DFT results

- cubic K3Bi (space group Fm-3m), neutral Bi vacancy, 32-atom cell: r2SCAN average outward movement of the atoms coordinating the defect site -0.037 angstrom, maximum displacement of a host atom from its unrelaxed position 0.312 angstrom
- RbNaMg2P2 (space group P4mm), neutral P vacancy (site 1 of 2), 24-atom cell: r2SCAN average outward movement of the atoms coordinating the defect site -0.035 angstrom, maximum displacement of a host atom from its unrelaxed position 0.216 angstrom
- rhombohedral YCd2BiO6 (space group R3, no. 146), neutral Cd vacancy (VCd) (site 1 of 2), supercell size: 40 atoms: r2SCAN average outward movement of the atoms coordinating the defect site 0.164 angstrom, maximum displacement of a host atom from its unrelaxed position 0.186 angstrom
- Ga7As3Sb4 (space group Cm), neutral Sb-on-Ga antisite (site 4 of 7), 42-atom cell: r2SCAN average outward movement of the atoms coordinating the defect site 0.239 angstrom, maximum displacement of a host atom from its unrelaxed position 0.311 angstrom
- monoclinic Mg2Cd4S3Se3 (space group P2/m, no. 10), neutral Cd vacancy (VCd) (site 2 of 3), supercell size: 24 atoms: r2SCAN average outward movement of the atoms coordinating the defect site 0.052 angstrom, maximum displacement of a host atom from its unrelaxed position 0.112 angstrom
- rhombohedral Ti5Al2CN2 (space group R-3m, no. 166), neutral N vacancy (VN), supercell size: 40 atoms: r2SCAN average outward movement of the atoms coordinating the defect site 0.060 angstrom, maximum displacement of a host atom from its unrelaxed position 0.064 angstrom
- cubic PtZn3 (space group Pm-3m, no. 221), neutral Zn vacancy (VZn), supercell size: 32 atoms: r2SCAN average outward movement of the atoms coordinating the defect site -0.049 angstrom, maximum displacement of a host atom from its unrelaxed position 0.100 angstrom
- cubic Pd7Ni (space group Fm-3m, no. 225), neutral Pd vacancy (VPd) (next to 2 Ni and 10 Pd), supercell size: 32 atoms: r2SCAN average outward movement of the atoms coordinating the defect site -0.045 angstrom, maximum displacement of a host atom from its unrelaxed position 0.058 angstrom